compound; case; theory; remark; result
clean (0001) facet of Ru; "reaction TiBr4 → TiBr4* (between the inhibitors) at a full inhibitor layer of (dimethylamino)trimethylsilane (bound by SiMe3(NMe2) → SiC5H14N* + ½ H2; 1.9 per nm²), 1.57 nm² cell"; rev-vdW-DF2//r2SCAN+rVV10; "not checked against measurements; other bonds change too; the inhibitors move aside, over an unknown barrier"; reaction energy (from the separated reactants to the adsorbed products) -2.19 eV
hydroxylated monoclinic HfO2(-111), with 2.3 terminal OH and 2.3 bridging OH per nm²; "reaction O-[C3H9Si]* + HfCl4 → O-HfCl3* + [C3H9Si]Cl at a full inhibitor layer of (dimethylamino)trimethylsilane (bound by SiMe3(NMe2) + H* → SiC3H9* + C2H7N; 3.1 per nm²), 1.31 nm² cell"; rev-vdW-DF2//r2SCAN+rVV10; not checked against measurements; reaction energy (from the separated reactants to the separated products) -0.48 eV
clean (110) facet of Mo; "reaction MoO2Cl2 → MoO2Cl* + Cl* at a full inhibitor layer of CF3C2H4SH (bound by CF3C2H4SH → C3H4SF3* + ½ H2; 5.9 per nm²), 1.54 nm² cell, gas at 10 Pa"; transition-state theory on optB88-vdW//r2SCAN+rVV10; "not checked against measurements; from a constrained structure, not a true saddle; its electronic state is in doubt; the inhibitors move aside, over an unknown barrier; the rate leaves out the wait in a deeper state, so may be far too fast; the top may be a constrained point on the way into the layer; with estimated vibrations"; "Arrhenius activation energy of the reaction from the adsorbed state (400 °C) 3.37 eV; log10 of the rate constant of the reaction from the adsorbed state in s⁻¹ (400 °C) -13.1"
clean (110) facet of W; "reaction Hf(NMe2)4 → Hf(NMe2)3* + NMe2* (Hf(NMe2)4 = tetrakis(dimethylamido)hafnium) at a full inhibitor layer of (3-aminopropyl)triethoxysilane (bound by APTES → SiC7H18NO2* + C2H5O*; 1.3 per nm²), 1.48 nm² cell"; rev-vdW-DF2//r2SCAN+rVV10; "not checked against measurements; an unconfirmed saddle; the reference layer relaxed to a lower form"; "transition-state energy (relative to the separated reactants) 2.32 eV; shift of the transition-state energy by the inhibitor (inhibited less uninhibited surface, each at its best site) 5.32 eV"